formula; symmetry; system; method; formation energy [eV]
Ag2Si2O5; Pc; neutral silver monovacancy (V_{Ag}), Ag-rich chemical potentials; r²SCAN; 0.9
antimonselite (antimony selenide); -; neutral selenium monovacancy (V_{Se}), Se-rich chemical potentials; r2SCAN+rVV10; 1.7